{"formula": "NaYSe₂", "sg": "R-3m", "xc": "DFT (r2SCAN)", "V/N [Å³ per atom]": 26}